Simulation summary

compound & symmetry & method & ε′(633 nm) & imaginary relative permittivity (2nk) at 633 nm \\
\hline
Cu7Y2 & R-3m, no. 166 & DFT-r2SCAN & -10 & 11 \\
P6Pd12Sr & R-3m, no. 166 & DFT-r2SCAN & -1.7 & 14 \\